1. cubic yttrium(III) oxide, N–Si defect pair (N_O–Si_Y), charge -1, spin 1/2, on the Y site with 6 O at a mean 2.28 Å, about C1 symmetry, nucleus: Y with 6 O at 2.22 to 2.78 Å, 3.89 Å from the atom with the most spin: DD-PBE0 on HSE06 geometries (remark: hardly checked against measurements for such a metal; this charge is never the stable one; the orbital term is left out, and may be large; the isotropic part lacks core polarization) isotropic hyperfine constant a of yttrium-89 -68.0 MHz, axial component b of the ⁸⁹Y hyperfine tensor (where A∥ = a + 2b) -5.33 MHz
2. wurtzite AlN [P63mc], Y on Al's site next to a vacancy of N, charge +2, spin 1/2, about Cs symmetry, nucleus: Y with 4 N at 2.14 to 2.83 Å, part of the defect, 3.16 Å from the atom with the most spin: DD-PBE0 on HSE06 geometries (remark: the isotropic part lacks core polarization) isotropic hyperfine constant a of yttrium-89 -94.4 MHz, axial component b of the ⁸⁹Y hyperfine tensor (where A∥ = a + 2b) -12.5 MHz